Computed values

Crystal, Symmetry, Method, Result
Na₂ZnGeS₄, I4̄, r2SCAN shifted to the HSE06 gap, refractive index at 589 nm (E ⊥ c) 2.22; refractive index n in the crystallographic c direction at λ = 589 nm 2.16
BiCd₂O₂(PO₄), Cmc2₁, r2SCAN shifted to the HSE06 gap, index of refraction along a at a wavelength of 589 nm 1.99; real part of the refractive index for E ∥ b at 589 nm 1.95; refractive index n in the crystallographic c direction at λ = 589 nm 2.03
RbNa₂MoF₆, Pnnm, r2SCAN+U shifted to the HSE06 gap, index of refraction along a at a wavelength of 589 nm 1.48; real part of the refractive index for E ∥ b at 589 nm 1.48; refractive index n in the crystallographic c direction at λ = 589 nm 1.47
LaRhO3, Imma, r2SCAN shifted to the HSE06 gap, index of refraction along a at a wavelength of 589 nm 3.07; real part of the refractive index for E ∥ b at 589 nm 2.98; refractive index n in the crystallographic c direction at λ = 589 nm 3.16
Cs₃Cu₃P₂, R3̄m, r2SCAN+rVV10 shifted to the HSE06 gap, refractive index at 589 nm (E ⊥ c) 3.13; refractive index n in the crystallographic c direction at λ = 589 nm 2.91
NaFeAs2O7, C2, r2SCAN+U shifted to the HSE06 gap, refractive index for 589 nm light polarised at an angle of 22° to the a-axis 1.85; n(589 nm) at 34° from c 1.88; real part of the refractive index for E ∥ b at 589 nm 1.89
CsRbZrCl₆, P3̄1c, r2SCAN+rVV10 shifted to the HSE06 gap, refractive index at 589 nm (E ⊥ c) 1.70; refractive index n in the crystallographic c direction at λ = 589 nm 1.69
SrCeSiO₅, C2/c, r2SCAN shifted to the HSE06 gap, refractive index for 589 nm light polarised at an angle of 9° to the a-axis 1.82; real part of the refractive index for E ∥ b at 589 nm 1.86; index of refraction at 589 nm almost perpendicular to the ab-plane 1.94
Ca₃Mn₂O₇, Cmcm, r2SCAN+U shifted to the HSE06 gap, index of refraction along a at a wavelength of 589 nm 2.46; real part of the refractive index for E ∥ b at 589 nm 2.56; refractive index n in the crystallographic c direction at λ = 589 nm 2.51
AgBiSeF₂, Cmcm, r2SCAN shifted to the HSE06 gap, index of refraction along a at a wavelength of 589 nm 2.53; real part of the refractive index for E ∥ b at 589 nm 2.56; refractive index n in the crystallographic c direction at λ = 589 nm 2.23
Cs₂Fe₂O(PO₄)₂, P1̄, r2SCAN+U shifted to the HSE06 gap, refractive index for 589 nm light polarised at an angle of 17° to the a-axis 1.67; n(589 nm) at 34° from c 1.68; refractive index at 589 nm for light polarized at 27° to b 1.76
C10H8CdClN3O2, P-1, r2SCAN+rVV10 shifted to the HSE06 gap, refractive index at 589 nm for light polarized at 41° to b 1.60; n(589 nm) at 30° from c 1.86; refractive index for 589 nm light polarised at an angle of 46° to the a-axis 2.05
ordered RbYbSb₀.₅P₀.₅, P4mm, r2SCAN+rVV10 shifted to the HSE06 gap, refractive index at 589 nm (E ⊥ c) 3.15; refractive index n in the crystallographic c direction at λ = 589 nm 2.86
CaSe4Br6, P-1, r2SCAN+rVV10 shifted to the HSE06 gap, refractive index for 589 nm light polarised at an angle of 27° to the a-axis 2.79; n(589 nm) at 36° from c 3.18; refractive index at 589 nm for light polarized at 45° to b 3.26
K2LiAlBi2, Ibam, r2SCAN+rVV10 shifted to the HSE06 gap, index of refraction along a at a wavelength of 589 nm 3.65; real part of the refractive index for E ∥ b at 589 nm 3.52; refractive index n in the crystallographic c direction at λ = 589 nm 3.98
SrLaMnSnO6, P1, r2SCAN+U shifted to the HSE06 gap, refractive index for 589 nm light polarised at an angle of 50° to the a-axis 2.15; refractive index for 589 nm light polarised at an angle of 42° to the a-axis 2.21; refractive index at 589 nm for light polarized at 34° to b 2.21
NbS₄, C2/c, r2SCAN+rVV10 shifted to the HSE06 gap, index of refraction for 589 nm light polarized perpendicular to the bc-plane 3.66; real part of the refractive index for E ∥ b at 589 nm 2.80; refractive index n in the crystallographic c direction at λ = 589 nm 2.93
YHfSbO₆, P3̄1c, r2SCAN shifted to the HSE06 gap, refractive index at 589 nm (E ⊥ c) 1.96; refractive index n in the crystallographic c direction at λ = 589 nm 1.87
C₄H₅NO₃, P2₁2₁2₁, r2SCAN+rVV10 shifted to the HSE06 gap, index of refraction along a at a wavelength of 589 nm 1.70; real part of the refractive index for E ∥ b at 589 nm 1.59; refractive index n in the crystallographic c direction at λ = 589 nm 1.72
CaAgScTe₃, Cmcm, r2SCAN+rVV10 shifted to the HSE06 gap, index of refraction along a at a wavelength of 589 nm 3.76; real part of the refractive index for E ∥ b at 589 nm 3.79; refractive index n in the crystallographic c direction at λ = 589 nm 4.20
Ca₂PbSnTe₄, I4/mmm, r2SCAN+rVV10 shifted to the HSE06 gap, refractive index at 589 nm (E ⊥ c) 5.00; refractive index n in the crystallographic c direction at λ = 589 nm 4.39
NaBeAsO4, I-4, r2SCAN shifted to the HSE06 gap, refractive index at 589 nm (E ⊥ c) 1.63; refractive index n in the crystallographic c direction at λ = 589 nm 1.62
Pb2Cu(PO4)2, C2/m, r2SCAN shifted to the HSE06 gap, n(589 nm) at 11° from c 1.79; refractive index for 589 nm light polarised at an angle of 26° to the a-axis 1.84; real part of the refractive index for E ∥ b at 589 nm 1.88
CsIrZnH6, P312, r2SCAN shifted to the HSE06 gap, refractive index at 589 nm (E ⊥ c) 2.08; refractive index n in the crystallographic c direction at λ = 589 nm 1.95